Calculated properties

- InGaNAs (R3m): PET-OMat-S (machine-learned potential) formation energy 0.18 eV/atom
- Ti-Ru-Al compound Ti$_3$Ru$_8$Al (R3m): PBEsol density of states within about 0.4 eV of the Fermi level 1.108 states/eV per atom
- CdZrCSe (P3m1), under uniaxial strain of -1% in the [0001] direction: LDA volume 21.1 Å³/atom
- In$_2$Ga$_2$P$_3$Sb (Amm2), shear strain of +3% between the [001] and [010] directions: PBEsol mean distance to the nearest neighbour 2.459 Å, shortest distance from P to its first shell of neighbours 2.380 Å, longest distance from P to its first shell of neighbours 2.615 Å